Simulation summary

ωB97X-D3(BJ) run on gaseous GeCl4(py)⁺, doublet, in loosely held pieces, cation of: tetrachloro(pyridine)germanium (remark: DFT may falsely share the charge between the ion's pieces) finished: Hirshfeld charge on the Ge atom = 0.44 e, least positive Hirshfeld charge on one Cl atom = -0.07 e, most positive Hirshfeld charge on one Cl atom = 0.01 e, Hirshfeld spin population on the Ge atom = 0.01, lowest Hirshfeld spin population on one Cl atom = 0.00, highest Hirshfeld spin population on one Cl atom = 0.25